DFT results

Calculations on Ta2WFe (Fm-3m, no. 225) with r2SCAN meta-GGA yield a chroma C* of 5, a lightness L* of 84, a redness a* of -2, a yellowness b* of 5, a least plasma energy over polarisations of 3.88 eV and a ratio of the second-greatest to the greatest of the three principal plasma energies of 0.99.